Simulation summary

* V4N2PAs [P-6m2], C_N defect, on 1 of 8 sublattice sites: r2SCAN meta-GGA density of electronic states g(E) within roughly 0.4 eV on either side of the Fermi level 0.680 states/eV per atom
* CaLa2Zn3 [P4/mmm], Cd substituting for Zn (next to 4 Ca and 4 La), 1 in 12: r2SCAN+SOC density of electronic states g(E) within roughly 0.4 eV on either side of the Fermi level 0.758 states/eV per atom
* CaIrInGa2Al [Pmma]: HISS density of electronic states g(E) within roughly 0.4 eV on either side of the Fermi level 0.212 states/eV per atom
* TiSn2PtSe8 [P1], neutral Ti_Sn defect (site 1 of 2), 24 atoms per supercell: GAM density of electronic states g(E) within roughly 0.4 eV on either side of the Fermi level 0.335 states/eV per atom
* IrPtCuAl [F-43m], Fe_Pt defect, on 1 of 8 sublattice sites: r2SCAN meta-GGA density of electronic states g(E) within roughly 0.4 eV on either side of the Fermi level 0.355 states/eV per atom, spin polarization around the Fermi energy -18.66 %, net magnetic moment of the simulation cell (spin only) 3.909 μ_B, maximum site-projected spin moment 3.196 μ_B
* KPrS2 [R-3m], Bi_Pr defect, on 1 of 7 sublattice sites: DFT (PBEsol) density of electronic states g(E) within roughly 0.4 eV on either side of the Fermi level 1.189 states/eV per atom, spin polarization around the Fermi energy 99.99 %, net magnetic moment of the simulation cell (spin only) 12 μ_B, maximum site-projected spin moment 1.979 μ_B
* ScNiSn [F-43m], Au_Ni defect, on 1 of 8 sublattice sites: MS2 density of electronic states g(E) within roughly 0.4 eV on either side of the Fermi level 0.813 states/eV per atom
* Sr2Pt3AuGa4 [C222], Al_Ga defect (site 2 of 3), on 1 of 12 sublattice sites: r2SCAN+SOC density of electronic states g(E) within roughly 0.4 eV on either side of the Fermi level 0.473 states/eV per atom